Simulation summary

Formula & Space group & System & Functional & Result \\
\hline
Al2AsP & P-3m1 & 2 + 2 superlattice & DFT (PBEsol) & mean density of states in a window of roughly ±0.4 eV centred on EF 0.204 states/eV per atom \\
TiNi5 & Cmmm & - & DFT (PBEsol) & mean density of states in a window of roughly ±0.4 eV centred on EF 1.113 states/eV per atom \\
CoSi & Pnma & - & r2SCAN meta-GGA & mean density of states in a window of roughly ±0.4 eV centred on EF 0.466 states/eV per atom \\
ordered Hf0.5Zr0.5NiAuSi2 & P-4m2 & (1+1) SL & vdW-DF & mean density of states in a window of roughly ±0.4 eV centred on EF 0.370 states/eV per atom \\
CdZn2BiSb & P3m1 & 1 + 1 superlattice & DFT (PBEsol) & mean density of states in a window of roughly ±0.4 eV centred on EF 0.321 states/eV per atom \\
TiNbMoCu & Pmmm & (2+2) SL & DFT-LDA & mean density of states in a window of roughly ±0.4 eV centred on EF 0.883 states/eV per atom \\
V2CoNiSi2 & P-6m2 & 1 + 1 superlattice & HSE06 hybrid DFT & mean density of states in a window of roughly ±0.4 eV centred on EF 0.455 states/eV per atom \\
NbPt3 & I4/mmm & - & DFT (PBEsol) & mean density of states in a window of roughly ±0.4 eV centred on EF 0.558 states/eV per atom \\
BaSrNi2Zn2Si2Ge2 & P2 & 2 + 2 superlattice & DFT (PBEsol) & mean density of states in a window of roughly ±0.4 eV centred on EF 0.495 states/eV per atom \\
Sr2La2CoRh & C2/m & 2 + 2 superlattice & r2SCAN meta-GGA & mean density of states in a window of roughly ±0.4 eV centred on EF 0.965 states/eV per atom \\
Hf2ZrScNb4 & Cmm2 & (1+1) SL & SCAN & mean density of states in a window of roughly ±0.4 eV centred on EF 1.418 states/eV per atom \\
PtAuAg2 & R3m & - & r2SCAN meta-GGA & mean density of states in a window of roughly ±0.4 eV centred on EF 0.339 states/eV per atom \\
diiron carbide & Pnnm & - & r2SCAN meta-GGA & mean density of states in a window of roughly ±0.4 eV centred on EF 0.623 states/eV per atom; spin polarization near EF -61.88 %; largest local magnetic moment (spin contribution) 1.947 μ_B \\
TiCoCu & Cmcm & - & vdW-DF2 & mean density of states in a window of roughly ±0.4 eV centred on EF 0.552 states/eV per atom \\
Hf2Zr4Pt3Rh3 & Pmmm & (1+1) SL & DFT (PBEsol) & mean density of states in a window of roughly ±0.4 eV centred on EF 0.544 states/eV per atom \\
W2Pt2AlCu & P21/m & (2+2) SL & r2SCAN meta-GGA & mean density of states in a window of roughly ±0.4 eV centred on EF 0.500 states/eV per atom \\